First-principles data

clean Ru(0001), C atom (in CH3; bonded to 3 H, and to 3 Ru of the surface) of the adsorbed product of the step NMe2* → NMe* + CH3* (earlier: NMe2 is adsorbed alone), areal coverage of 0.99 per square nanometer by RPBE ΔSCF on r²SCAN+rVV10 geometries (remark: its lab check passed, but had no case like this; the product may have lower forms) → core-level C 1s binding energy (from the Fermi level, calibrated to one measured line) 284.24 eV
Au at an Zr site in a-Zr61Ni39, avg. over sites by DFT (r2SCAN) (remark: not checked against measurements; a learned potential made the glass; only 1 site gave a value; sites were chosen for an easy hop of the host's atom) → barrier to hop into a neighbouring Zr vacancy 1.62 eV
gas-phase protolysis Ru(CH3)Cp(CO)2 + HI → RuCpI(CO)2 + CH4 by transition-state theory with Eckart tunneling on PBE0-D3(BJ)//ωB97X-D3(BJ) (remark: the same calculation in ωB97M-V missed its lab check on rates) → log10 of the rate constant in cm³ molecule⁻¹ s⁻¹ (100 °C, high-pressure limit) -21.2, log10 of the rate constant in cm³ molecule⁻¹ s⁻¹ (200 °C, high-pressure limit) -19.6, log10 of the rate constant in cm³ molecule⁻¹ s⁻¹ (300 °C, high-pressure limit) -18.5, log10 of the rate constant in cm³ molecule⁻¹ s⁻¹ (400 °C, high-pressure limit) -17.7
CCCHCC adsorbed on Sc/Si-terminated ScSi(010) (axes c < a < b) by rev-vdW-DF2 → net Bader charge on the adsorbate -2.73 e, work function change on adsorption (one adsorbate per 1.16 nm²) 0.80 eV, highest harmonic wavenumber of the adsorbate 2956 cm-1